formula  case  method  remark  Rice-Wang change in the work of separation per solute atom (negative if embrittling) (solute at its most stable site on either fracture surface) [eV]
Bi located at the Σ5 (001) twist grain boundary of fcc Cu  solute coverage of one atom per 0.64 nm²  DFT (PBEsol)  only its sign in r2SCAN was checked against measurements  -1.69